DFT results

Within rev-vdW-DF2, cubic Y3TlZnAs4 [P-43m] is found to have a CBM effective mass of 0.68 m_0.
Cd5S2Se2Te [I-4m2] was studied in PBE, where its CBM effective mass equals 0.08 m_0.
Within PBEsol, rhombohedral Mg2SnGeO6 [R3] is found to have a CBM effective mass of 0.27 m_0.
Within LDA, brucite (MgH2O2) is found to have a CBM effective mass of 0.41 m_0.
Within PBE, Sn2SiGeO8 [Pm] is found to have a CBM effective mass of 0.22 m_0.
monoclinic Sn3PtSe8 [C2/m] was studied in rev-vdW-DF2, where its CBM effective mass equals 0.34 m_0.
rhombohedral ordered Mg3As1.5P0.5 [R-3m] was studied in PW91, where its CBM effective mass equals 0.10 m_0.
rhombohedral ordered PbS0.5Te0.5 [R-3m] was studied in PBEsol, where its CBM effective mass equals 0.12 m_0.
orthorhombic YScAl2N4 [Pmmm] was studied in PBEsol, where its CBM effective mass equals 0.20 m_0.
Within r2SCAN, tetragonal Pb2MoWO8 [I-4] is found to have a CBM effective mass of 1.32 m_0.
Within rev-vdW-DF2, monoclinic Sn3V2O8 [C2] is found to have a CBM effective mass of 1.58 m_0.
monoclinic Mg2ZnAl2Si3N8 [Pm] was studied in r2SCAN, where its CBM effective mass equals 0.38 m_0.
A freestanding sheet of monoclinic Hf2ZrS2Se4 [Cm] (layer count 1) was studied in rVV10 (remark: doubtful), where its CBM effective mass equals 0.41 m_0.
Within PBEsol+D3(BJ), rhombohedral ordered Mg0.5Zn0.5Se [R3m] is found to have a CBM effective mass of 0.13 m_0.
Within PBE+D3(BJ), GaAl4As5 [I-4] (remark: doubtful) is found to have a CBM effective mass of 0.34 m_0.
orthorhombic lanthanum orthoantimonate [Cmc2_1] was studied in r2SCAN, where its CBM effective mass equals 0.56 m_0.
Within PBE+D3(BJ), a freestanding sheet of monoclinic SnPtS2Se2 [C2/m] (layer count 2) is found to have a CBM effective mass of 0.52 m_0.
monoclinic Zn2SnSiN4 [Pc] was studied in r2SCAN, where its CBM effective mass equals 0.22 m_0.
Within PBEsol, tetragonal CsK3Cl2I2 [I4/mmm] is found to have a CBM effective mass of 0.37 m_0.
Within PBEsol, monoclinic ordered Sn0.75Si0.25O2 [P2] is found to have a CBM effective mass of 0.21 m_0.
monoclinic Zn4CdS4Se [Cm] was studied in PBEsol, where its CBM effective mass equals 0.14 m_0.
Within PBE+D3, a freestanding sheet of trigonal bismuth bromide [P-31m] (layer count 1) is found to have a CBM effective mass of 0.52 m_0.
Within r2SCAN+D3(BJ), rhombohedral TiSn2S3Se3 [R3] (remark: doubtful: the gap is so narrow that the bands may be inverted) is found to have a CBM effective mass of 0.55 m_0.
A freestanding sheet of hexagonal gallium(II) sulfide [P6_3mc] (layer count 3) was studied in MS2, where its CBM effective mass equals 0.51 m_0.
Within PBE, triclinic Ge2SnSiO8 [P-1] is found to have a CBM effective mass of 0.24 m_0.
Within SCAN, cubic ZrGeSi4N8 [F-43m] is found to have a CBM effective mass of 0.29 m_0.
Within PBE, orthorhombic HfZrSnGeO8 [Pmmm] is found to have a CBM effective mass of 0.32 m_0.
Within PBEsol, ZrSn2GeO8 [I-4] is found to have a CBM effective mass of 0.28 m_0.
monoclinic ordered Cd0.5Zn0.5Cl2 [C2/m] was studied in r2SCAN+D3(BJ), where its CBM effective mass equals 0.39 m_0.
Within LDA, monoclinic MgCdZn2SeS3 [Cm] is found to have a CBM effective mass of 0.15 m_0.
cubic BaTiO3 [Pm-3m] was studied in PBE, where its CBM effective mass equals 0.61 m_0. Measurements on BaTiO3 (P4mm) find an electron mass of 6.5 m_e (n-type).
Within rSCAN, cubic BaSrZrTiO6 [F-43m] is found to have a CBM effective mass of 0.64 m_0.